DFT-HSE06 predicts that Mg_B in c-boron nitride (charge 0, spin 1/2, about C3v symmetry, nucleus: B with 4 N at 1.55 to 1.57 Å, 2.74 Å from the atom with the most spin, mean of 3 alike) (remark: in a test radical the isotropic part was over 25% off the all-electron value) has an isotropic ¹¹B hyperfine coupling a of -4.46 MHz and an axial ¹¹B hyperfine coupling b (A∥ = a + 2b) of 0.58 MHz.
r2SCAN+rVV10 predicts that t-phase Hf₀.₅Zr₀.₅O₂ (space group P42/nmc) with 6.25 cation% Mg and 12.5 cation% Ta (fully relaxed, single Hf₁₃Zr₁₃Ta₄Mg₂O₆₄ SQS) (remark: not checked against measurements; the tetragonal cell is distorted, and is tetragonal only on average) has a Hill bulk modulus of 202 GPa and a Hill shear modulus of 65 GPa.
r2SCAN+rVV10 predicts that the reaction Ga(CH3)3(g) → Ga(CH3)2* + CH3* (dissociative adsorption; Ga(CH3)2 goes to the N atom and CH3 to the Sc atom) at two bonded surface atoms (bare Sc and bare N) on clean (10-10) surface of GaN (lateral cell area of 1.32 nm²) (remark: not checked against measurements) has an adsorption energy before reaction (negative if bound) of -2.30 eV.
RPBE//r2SCAN+rVV10 predicts that a neutral O atom on As's site in clean GaAs(001)-β2(2×4) (2.55 nm² cell) (remark: r2SCAN+rVV10 missed its lab check; includes a rearrangement of the surface; the dopant has lost some of that site's bonds) has a segregation energy from the seventh atomic layer to the top atomic layer (negative if favourable) of -0.21 eV, a segregation energy from the seventh atomic layer to the third atomic layer (a fourfold site) (negative if favourable) of -0.52 eV, a segregation energy from the seventh atomic layer to the third atomic layer (a threefold site next to one anion) (negative if favourable) of -0.95 eV and a segregation energy from the seventh atomic layer to the fifth atomic layer (negative if favourable) of -0.30 eV.
PBEsol on HSE06 geometries predicts that the V_O-Al_Hf associate in ferroelectric orthorhombic hafnium(IV) oxide (charge 0, spin 1/2, on the O site with 4 Hf at a mean 2.18 Å, about C1 symmetry, nucleus: Hf with 7 O at 2.06 to 2.25 Å, 3.75 Å from the atom with the most spin) (remark: the electron may be partly the host's own) has a net spin on the atom (in its Voronoi cell) of 0.006 electrons.
DFT-HSE06 predicts that near-interface P vacancy in a pseudomorphic In₀.₅Ga₀.₅P/GaAs(001) heterostructure (In₀.₅Ga₀.₅P side of interface 1, d = 6.3 Å, NN = 2 Ga + 2 In) (remark: one site in one model; one charge is only metastable; this method missed its lab check; includes rebonding) has a vertical level above valence band of GaAs (charge -1 to -2) of 1.67 eV, a relaxation energy after the vertical transition (charge -1 to -2) of 0.32 eV, a vertical level above valence band of GaAs (charge -2 to -1) of 0.89 eV, a relaxation energy after the vertical transition (charge -2 to -1) of 0.46 eV and a mass-weighted displacement ΔQ between the charge states (-1/-2) of 10.4 amu^½ Å.
r2SCAN on HSE06 geometries gives Mn_La in hexagonal lanthanum sesquioxide (P-3m1, #164) (charge +1, spin 3/2, about Cs symmetry, nucleus: O with 1 Mn at 1.83 Å and 3 La at 2.54 to 2.61 Å, 1.83 Å from the atom with the most spin) (remark: this charge is never the stable one; in a test radical the isotropic part was over 25% off the all-electron value) an isotropic ¹⁷O hyperfine coupling a of -12.6 MHz and an axial ¹⁷O hyperfine coupling b (A∥ = a + 2b) of 3.99 MHz.
optB86b-vdW on r2SCAN geometries gives Al diffusing by the vacancy mechanism in cubic gold (Fm-3m, #225) (substitutional on the Au site, paired with V_Au) (remark: not checked against measurements) a migration barrier (in all three dimensions) of 0.34 eV, a top of the highest hop in which the guest moves (above the lowest guest-vacancy pair) of 0.36 eV and a solute-vacancy binding energy (positive if they attract) of 0.04 eV.
LC-ωPBE-D3(BJ)/SMD//B3LYP-D4 predicts that the oxidation of the Ge–Ge bond in the germanium cluster model Ge(GeH₃)(OH)F–GeH₃ by peracetic acid in aqueous solution (3 additional explicit water molecules, 1 M etchant, stepwise oxidation) (remark: this method missed its lab check; B3LYP-D4 and ωB97M-V disagree, so the saddle may be misplaced; ωB97M-V's barriers for Ge and SiGe are far above those from measured etch rates) has a Gibbs energy barrier at 25 °C (largest rise from the reactants or any minimum reached first) of 127.2 kJ/mol and a log10 of the Eyring rate per bond in s⁻¹ (25 °C, 1 mol/L of etchant) of -9.5.
DD-RSH-CAM gives Al_Ge in triclinic Ge₄SeS₃ (P-1, #2) (ordered alloy, Wyckoff position 2i, coordinated by 3 S at an average distance of 2.44 Å) (remark: a charge may not be stable; this method missed its lab check) a transition level above valence band (+1/0) of 0.78 eV, a transition level below conduction band (+1/0) of 0.80 eV, a transition level above valence band (0/-1) of 0.81 eV and a transition level below conduction band (0/-1) of 0.76 eV.
r2SCAN on r2SCAN+rVV10 geometries gives a surface Zn atom (bonded to 4 O; 1.3 Å below the adsorbate-free surface's top heavy atom) beside the adsorbed product of the step O-Sn(OMe)3* + H2O → O-Sn(OH)(OMe)2* + MeOH (earlier: Sn(OMe)4 monomer binds at O-H and loses OMe as MeOH) on hydroxylated wurtzite ZnO(0001) with a bridging OH density of 5.6 × 10¹⁴ cm⁻² (coverage 0.92 × 10¹⁴ cm⁻²) (remark: the slab has an unscreened polarization field; the product may have lower forms) a Bader charge of Zn (ground state) of 1.29 e and a Bader charge of Zn (with the core hole, counting its charge) of 1.85 e.
DFT-r2SCAN gives Pca2₁ HfO₂ with 6.25% Y on cation sites, compensated by vacancies on 1.56% of O sites (epitaxially strained to the (001) plane of the polar phase at +2% biaxial strain, in its own lowest-energy orientation, single Hf₃₀Y₂O₆₃ SQS) (remark: not checked against measurements) a shortest edge of the pseudocubic cell of 4.994 Å, a middle edge of the pseudocubic cell of 5.147 Å and a longest edge of the pseudocubic cell of 5.366 Å.
PBEsol on rescaled r2SCAN geometries gives a freestanding 0.69 nm (100) film of cubic Al₂Sc intermetallic (Fd-3m, #227) (7 atomic layers, Al-terminated on both faces, 300 K, current along the less conductive in-plane <110> axis) (remark: not checked against measurements; the relaxation wasn't fully converged; functionals differ widely on its moments) a ballistic conductance per width of 4.04 G₀/nm, a ballistic conductance per cross-sectional area of 0.454 ×10¹⁵ S/m², a ratio to the bulk's ballistic conductance per area of 0.833 and a ratio to the bulk's conductivity (at the same constant relaxation time) of 0.580.
DFT-HSE06 gives the Zr_Al-C_Al associate in α-aluminum(III) oxide (R-3c, #167) (charge -1, spin 1/2, about C1 symmetry, nucleus: O with 3 Al at 1.77 to 1.88 Å, 2.45 Å from the atom with the most spin) (remark: this charge is never the stable one) a principal ¹⁷O hyperfine value (smallest in size) of -18.8 MHz, a principal ¹⁷O hyperfine value (middle in size) of -18.9 MHz, a principal ¹⁷O hyperfine value (largest in size) of -33.8 MHz and a core-polarization part of the isotropic ¹⁷O hyperfine coupling of 3.49 MHz.
r2SCAN+rVV10 on rev-vdW-DF2 geometries predicts that an ordered monolayer of the thiol C6HF5S (R-SH → RS* + H*, R = pentafluorophenyl, H* on a surface anion) on bare GaN(10-10) (remark: not checked against measurements; a small difference, which magnifies errors) has a reaction energy per added molecule (on going from 2.43 to 3.04 per nm², negative if favourable) of -3.6 eV and a reaction energy per added molecule (on going from 3.04 to 4.06 per nm², negative if favourable) of -2.4 eV.
rev-vdW-DF2 + harmonic transition-state theory predicts that inward F diffusion at stepped Ir(211) (7 F adatoms per cell (9.6 per nm²), the least tightly bound one going from its lowest-energy absorbed state up to 2.15 Å deep to the lowest-energy one 2.15–4.3 Å deep, the rest staying on the surface) (remark: not checked against measurements; metastable, as a structure with a displaced host atom lies over 1 eV lower; a lower minimum on the outer side makes the barrier from there higher; the saddle leads to a state with a displaced host atom) has a log10 of the rate constant in s⁻¹ (200 °C) of 3.8, a log10 of the rate constant in s⁻¹ (300 °C) of 5.4 and a log10 of the rate constant in s⁻¹ (400 °C) of 6.6.